Crystal  Space group  System  measured  Theory  Remark  Result
monoclinic actinium copper oxide Ac2Cu2O5  C2/m  -  -  PBEsol  -  bulk modulus 119 GPa
hexagonal Li2Ba2PSb  P-6m2  -  -  PBEsol  -  formation energy -0.92 eV per atom
trigonal Y-Zn-Ga compound Y3ZnGa2  P-3m1  neutral yttrium vacancy (next to 5 Ga and 3 Zn), 36-site supercell, all Δμ = 0 relative to the elemental phases  -  MACE-MPA-0 (machine-learned potential)  -  formation energy 1.93 eV
Co4Pd3  Immm  (010) surface, 8.8 Å film  -  PBEsol  -  density of states within about 0.2 eV of the Fermi level 1.121 states/eV per atom; spin polarisation near the Fermi level -61.94 %; largest spin moment on one atom 1.988 μB
cubic perovskite LaAlO3  -  -  -  HISS  -  hole mass (harmonic mean over directions) 0.832 m_e
(010) monoclinic Mg-In compound MgIn2 surface  Cm  film 10.0 angstroms in thickness  -  WC  doubtful  density of states within about 0.2 eV of the Fermi level 0.398 states/eV per atom
MgBi2O6  P42/mnm  Sb substituting for Bi, 1 in 8  -  optB88-vdW  -  calculated gap between filled and empty levels 0.088 eV
tetragonal La-Y-Ag-Cu compound LaYAgCu  P4mm  -  -  HSE06  -  density of states within about 0.4 eV of the Fermi level 0.681 states/eV per atom
rhombohedral zinc oxide ZnO  R3m  nitrogen incorporated on the oxygen sublattice (site 3 of 4), 6.25% N doping  undoped ZnO (wurtzite, P63mc): band gap = 3.2 eV  HSE06  -  calculated widest gap near the Fermi level 1.895 eV; calculated gap between filled and empty levels 0.000 eV
tetragonal rubidium vanadium fluoride Rb2VF4  I4/mmm  cesium incorporated on the rubidium sublattice, sublattice concentration 1/8  -  PBEsol  -  calculated widest gap near the Fermi level 0.978 eV; calculated gap between filled and empty levels 0.978 eV
tetragonal La8SiSb5  I-4  neutral interstitial nitrogen atom, periodic cell with 28 atoms  -  HSE06  -  density of states within about 0.4 eV of the Fermi level 0.668 states/eV per atom
triclinic AgBSe2  P-1  sheet, number of layers: 1  -  r²SCAN+D3(BJ)  -  calculated band gap 1.85 eV
(100) tetragonal ZrCuSiP surface  P4/nmm  film 7.1 angstroms in thickness  -  PET-OMat-S (machine-learned potential)  -  surface energy 1.73 J/m²
Zr2Mo3Si4  P21/c  (010) surface, 6.7 Å film  -  PBEsol  -  work function 3.78 eV
orthorhombic OsOCl2  Immm  sheet, N = 3 layers  -  HSE06+D3(BJ)  -  density of states within about 0.2 eV of the Fermi level 0.175 states/eV per atom
MgRhGa  P31m  Sn substituting for Mg, 1 in 9  -  SCAN  -  density of states within about 0.4 eV of the Fermi level 0.364 states/eV per atom